{"formula": "atomic Cl adsorbed on Pt(111), with a quarter layer of O in fcc hollows (2×2)", "case": "0.94 adsorbates per nm²", "xc": "r²SCAN+rVV10", "remark": "the program warned about an electronic state", "total Bader charge summed over the adsorbate atoms, net of nuclear charge [e]": -0.36, "work function shift upon adsorption [eV]": 0.32, "absolute Hirshfeld spin moment of the adsorbate [μB]": 0.00}
{"formula": "CHNH* → CH* + NH* on the Si-terminated TiSi(210) surface (b < c < a)", "xc": "harmonic transition-state theory on rev-vdW-DF2", "remark": "this method missed its lab check on barriers", "decadic logarithm of the forward rate coefficient in s⁻¹ at 200 °C": 4.9, "decadic logarithm of the forward rate coefficient in s⁻¹ at 300 °C": 6.4, "decadic logarithm of the forward rate coefficient in s⁻¹ at 400 °C": 7.4, "log10 of the reverse reaction rate per site in s⁻¹ at unit coverages and 300 °C": -2.2}